Simulation summary

zinc-blende AlAs (F-43m), (110) surface, 12.2 Å film by PBE => CBM depth below vacuum 4.27 eV [experiment: AlAs (zincblende, F-43m): electron affinity = 3.5 eV (298 K)]